First-principles data

According to r2SCAN meta-GGA, PtY<sub>2</sub>O<sub>2</sub> (I4/mmm, #139) has a formation energy of -2.9 eV per atom.
According to BLYP, AlY<sub>3</sub>N (Pm-3m, #221) has a density of states within about 0.2 eV of the Fermi level of 0.424 states/eV per atom.